First-principles data

anatase TiO2 with 1 Pb for Ti and 2 Ta for Ti in 8 formula units, lowest arrangement found, stress-free, space group P2, the ideal anatase cell's axes a ≤ b by DFT-PBEsol (remark: not checked against measurements) → lattice parameter a 3.812 angstrom, lattice constant b 3.812 angstrom, lattice constant c 10.802 angstrom, volume per f.u. 39.23 Å³, maximum deviation of the cell angles from 90° 0.6 °
SiH3SiH2 adsorbed on Mo/Si-terminated tetragonal MoSi2(110) by RPBE//rev-vdW-DF2 (remark: the same calculation in rev-vdW-DF2 missed its lab check; an adsorbate has partly split) → formation energy with SiH4(g) and H2(g) as reference states -1.14 eV
InPdLi2 (F-43m), r2SCAN structure by LAK → mean Fermi velocity v_F 10.2 ×10⁵ m/s
pseudomorphic Nb overlayer on clean TiC(100) by rev-vdW-DF2 (remark: the same calculation in r2SCAN+rVV10 missed its lab check on wetting; the program warned about an electronic state) → adsorption energy per atom of the first monolayer, free-atom reference (positive = exothermic) 6.83 eV
reaction 6 Al(C2H5)3(g) + 1/2 [ScBr3]2(g) → Al3Sc(s) + 3 Al(C2H5)2Br(g) + 6 C2H4(g) + 6 C2H6(g) by RPBE//rev-vdW-DF2 (remark: this method missed its lab check, putting depositions too far uphill) → reaction energy from total electronic energies -0.42 eV, Gibbs reaction energy at 200 °C, all gases at 1 bar each -5.57 eV, Gibbs reaction energy at 300 °C, all gases at 1 bar each -6.58 eV, Gibbs reaction energy at 400 °C, all gases at 1 bar each -7.56 eV
polar Pca2₁ Hf0.5Zr0.5O2 containing Ga on 12.5% of cation sites together with compensating O-site vacancies on 3.12% of O sites, (001) film at 0% biaxial strain, one quasi-random Hf14Zr14Ga4O62 cell by DFT-r2SCAN (remark: not checked against measurements; the polar phase is strongly distorted) → mean static relative permittivity at constant strain 24.2, out-of-plane static relative permittivity of the film, strain-clamped 27.5, direction-averaged optical permittivity 4.70, long-axis (a) static dielectric constant, strain-clamped 20.0, ε_22(0), electronic plus ionic, at fixed strain 25.2, ε_33^S (static, polar axis c) 27.5
pristine Ru(0001), methoxo(methyl)bis(methylcyclopentadienyl)hafnium adsorbed on a full inhibitor layer of butylphosphonic acid (bound by BuPO3H2 → PC4H10O3* + ½ H2; 5.7 per nm²), less one molecule per cell,, 1.57 nm² cell, gas at 10 Pa by transition-state theory on rev-vdW-DF2//r²SCAN+rVV10 (remark: not checked against measurements; the reference layer relaxed to a lower form; with estimated vibrations) → log10 of the fractional coverage of physisorbed or chemisorbed intact molecules in equilibrium with the gas at 250 °C, not counting reactions -8.8
wurtzite CdSe, point defect P_{Se}, in the growth that favours it most, with chemical potentials relative to the elements of -0.24 eV for P and -1.41 eV for Se by r²SCAN+rVV10 with HSE06 band edges (remark: an unsure finite-size correction; not checked against measurements) → formation energy at the VBM for charge state +5 1.82 eV